PET-MAD, by classical dynamics predicts that Sc6CN2 (C2/m) (temperature: 1600) has a mean αL (300–1600 K) from uMLIP molecular dynamics of 11.4 ppm/°C.

PET-MAD, by classical dynamics gives Ti3Nb2B6 (Cmmm) (temperature: 1600) a mean αL (300–1600 K) from uMLIP molecular dynamics of 8.2 ppm/°C.